First-principles data

* clean tungsten (110) surface, reaction Mo(C6H6)2 → C12H11Mo* + H* (by C-H scission) at a full inhibitor layer of aniline (bound by aniline → C6H6N* + ½ H2; 2.7 per nm²), cell footprint 1.48 nm², gas pressure set to 10 Pa: transition-state theory on rev-vdW-DF2//r2SCAN+rVV10 (remark: not checked against measurements; the inhibitors move aside, over an unknown barrier; with estimated vibrations) Arrhenius activation energy for reaction from the adsorbed state (250 °C) 1.01 eV, log10[k(250 °C)/s⁻¹] for the adsorbed precursor state reacting 2.2, decadic logarithm of the reverse reaction rate constant, k in s⁻¹, at 250 °C 3.8
* OH-terminated wz-CoO(0001), 5.7 bridge-bonded OH per nm², a model for cobalt's native oxide, reaction O-H* + Ru(tmm)(CO)3 → O-Ru(CO)3(tmm·H)* (Ru(tmm)(CO)3 = tricarbonyl(trimethylenemethane)ruthenium) at a full inhibitor layer of (dimethylamino)trimethylsilane (bound by SiMe3(NMe2) + H* → SiC3H9* + C2H7N; 2.8 per nm²), less one molecule per cell,, simulation cell cross-section 1.40 nm²: HSE06-D3(BJ)//r2SCAN+rVV10 (remark: not checked against measurements) TS energy relative to separated reactants 0.79 eV, reaction barrier from the adsorbed state 1.65 eV, ΔETS = ETS(with inhibitor) − ETS(without inhibitor), best site on each surface 0.42 eV, adsorbed-product state energy with respect to the isolated reactants 0.90 eV
* chlorinated m-HfO₂(1̄11) (2.3 terminal Cl/nm², 6.9 bridging Cl/nm²), reaction Cl* + MoF6 → F* + MoF5Cl, cell footprint 1.31 nm², gas pressure set to 10 Pa: transition-state theory on HSE06-D3(BJ)//r2SCAN+rVV10 (remark: r2SCAN+rVV10 missed its lab check on sticking probabilities; includes the strain of a crowded layer; the saddle covers only part of the step) log10(net TOF / s⁻¹) at 150 °C, without competing reactions -7.7, log10(net TOF / s⁻¹) at 250 °C, without competing reactions -6.4, log10(net TOF / s⁻¹) at 350 °C, without competing reactions -5.5, log10(net TOF / s⁻¹) at 450 °C, without competing reactions -4.8
* amorphous SiO₂ with 4.1 OH/nm², reaction O-[C10H23Si]* + MoCl5 → O-MoCl4* + [C10H23Si]Cl at a full inhibitor layer of (dimethylamino)dimethyl(octyl)silane (bound by SiMe2(nOct)(NMe2) + H* → SiC10H23* + C2H7N; 2.8 per nm²), less one molecule per cell,, cell footprint 1.45 nm², gas pressure set to 10 Pa: transition-state theory on HSE06-D3(BJ)//r2SCAN+rVV10 (remark: not checked against measurements; one patch of a glass that a learned potential made; the reference layer relaxed to a lower form; the slab has a lower form; with estimated vibrations) log10[k(400 °C)/s⁻¹] for the adsorbed precursor state reacting -11.2
* bare TiN(100) surface, reaction Mo(CO)6 → Mo(CO)5* + CO* at a full inhibitor layer of trimethoxy(phenyl)silane (bound by SiPh(OMe)3 → SiC8H11O2* + CH3O*; 1.1 per nm²), simulation cell cross-section 1.78 nm²: r2SCAN+rVV10 (remark: not checked against measurements) adsorbed-product state energy with respect to the isolated reactants -2.07 eV
* clean copper (111) surface, reaction HfCp(OMe)3 → Hf(C5H5)(OMe)2* + OMe* (HfCp(OMe)3 = (cyclopentadienyl)trimethoxohafnium) at a full inhibitor layer of acetylacetone (enol) (bound by Hacac → C5H7O2* + ½ H2; 2.7 per nm²), cell footprint 1.48 nm², gas pressure set to 10 Pa: transition-state theory on r2SCAN+rVV10 (remark: not checked against measurements; a product has no bond to the surface, and might desorb; an unconfirmed saddle; the inhibitors move aside, over an unknown barrier; with estimated vibrations) decadic logarithm of the reverse reaction rate constant, k in s⁻¹, at 250 °C 6.8
* amorphous Si3N4 with 4.3 F and 4.3 NH per nm², reaction Mo(PhEt)2 → Mo(PhEt)* + PhEt (Mo(PhEt)2 = bis(ethylbenzene)molybdenum), 1.16 nm² cell: rev-vdW-DF2//r2SCAN+rVV10 (remark: r2SCAN+rVV10 missed its lab check on barriers; a lower path may exist; a structure isn't fully relaxed; from a constrained structure, not a true saddle; its edge-sharing tetrahedra may be unusually reactive; one patch of a glass that a learned potential made; the slab has a lower form) TS energy relative to separated reactants 1.12 eV
* clean ruthenium (0001) surface, reaction [C5H14NSi]* + HfCp(NMe2)3 → NMe2* + [C5H14NSi]Hf(C5H5)(NMe2)2* (HfCp(NMe2)3 = (cyclopentadienyl)tris(dimethylamido)hafnium) at a full inhibitor layer of (dimethylamino)trimethylsilane (bound by SiMe3(NMe2) → SiC5H14N* + ½ H2; 1.9 per nm²), cell footprint 1.57 nm², gas pressure set to 10 Pa: transition-state theory on rev-vdW-DF2//r2SCAN+rVV10 (remark: not checked against measurements; from a constrained structure, not a true saddle; with estimated vibrations) log10[k(250 °C)/s⁻¹] for the adsorbed precursor state reacting -22.2